Computed values

[r2SCAN] Ti4ZnAlC2 (P-6m2): energy of formation = -0.70 eV per atom
[r2SCAN] BaSrPuO6 (No. 149): energy of formation = -2.56 eV per atom
[r2SCAN+rVV10] CsLiSnS2 (C2/m): energy of formation = -1.14 eV per atom
[r2SCAN] Ni7As (Fm-3m): energy of formation = -0.05 eV per atom
[r2SCAN+rVV10] LiZn2GaCl6 (No. 15): energy of formation = -1.39 eV per atom
[r2SCAN] SrSc4In5 (No. 123): energy of formation = -0.50 eV per atom
[r2SCAN] Ce2Ni3Si5 (No. 72): energy of formation = -0.78 eV per atom
[r2SCAN+U] Sr2Mn2CmO7 (No. 139): energy of formation = -2.79 eV per atom
[r2SCAN+rVV10] RbRe2O2F9 (P2/c): energy of formation = -2.50 eV per atom
[r2SCAN] GdLu7O12 (No. 24): energy of formation = -3.84 eV per atom
[r2SCAN] Na5Li3Cl8 (R-3m): energy of formation = -2.07 eV per atom
[r2SCAN] Ti2MnPdPt2Al2 (P-4m2): energy of formation = -0.83 eV per atom